[r2SCAN+rVV10 on rescaled rev-vdW-DF2 geometries] As in place of one Al atom 4.7 Å below the Al-terminated θ-CuAl2(001) surface (remark: the same calculation in rev-vdW-DF2 missed its lab check on pure metals): formation energy of substitutional As at the Al site relative to AsH3(g) − 3/2 H2(g) and Al(s) = 0.04 eV